DFT-r2SCAN gives SnPdCoTi (F-43m) a formation energy of -0.41 eV per atom. r2SCAN+U gives UIn2TlI6 (R3) a formation energy of -0.86 eV per atom. DFT-r2SCAN predicts that LaPdSn (P-62m) has a formation energy of -0.98 eV per atom. r2SCAN+U gives CeSr2NaF8 (I-4m2) a formation energy of -4.10 eV per atom. DFT-r2SCAN gives ScFe3Ge2 (P6/mmm) a formation energy of -0.27 eV per atom. DFT-r2SCAN predicts that LaTi2Rh2 (I4/mmm) has a formation energy of -0.69 eV per atom. DFT-r2SCAN gives Mn4TaTi (F-43m) a formation energy of -0.07 eV per atom. DFT-r2SCAN gives Al2Pt2ZrMg (P-3m1) a formation energy of -0.96 eV per atom. DFT-r2SCAN gives HoCo6Ge6 (P6/mmm) a formation energy of -0.21 eV per atom. DFT-r2SCAN gives ReAg3Br2F6 (C2/m) a formation energy of -1.54 eV per atom. r2SCAN+U predicts that MoTiSr3O7 (Imm2) has a formation energy of -3.05 eV per atom. DFT-r2SCAN predicts that TiPt2 (Cmcm) has a formation energy of -0.93 eV per atom.